DFT results

Within r²SCAN, LaMo2B2N (space group I4/mmm) is found to have a theoretical density of 7.446 g/cc, a ⟨dNN⟩ of 1.957 angstrom, a unit-cell edge length a of 3.706 angstrom, a c-axis length of 11.90 angstrom and an average distance from the Mo site to its 4 nearest neighbors of 2.411 angstrom.